First-principles data

interstitial B at the coincidence interface of Si-terminated CoSi2(111) with N-terminated WC-type TaN(0001), one solute atom per 0.86 nm², matched at 7:12 surface cells, rotated by 10.9°, TaN strained by -2.2% and -2.2% by DFT-PBEsol (remark: not checked against measurements; an idealized interface, with no sites tried inside the TaN; it's nearly two separate defects in one place; a lower structure may exist; the clean interface may be only metastable) => segregation energy from its most stable form, which pushes one Co off its site into an interstice, in bulk CoSi2 (negative if bound) (most stable site) -1.26 eV
interstitial C at the Si-terminated CoSi$_{2}$(111)/Ru(0001) coincidence interface, area per solute 0.86 nm², surface cell ratio 7:13, relative rotation 5.2°, residual Ru strain 2% / 2% by DFT-PBEsol (remark: not checked against measurements; an idealized interface, with no sites tried inside the Ru; it's nearly two separate defects in one place; it has slipped into the other material's first layer) => segregation energy from its most stable form, which pushes one Co off its site into an interstice, in bulk CoSi2 (negative if bound) (most stable site) -1.91 eV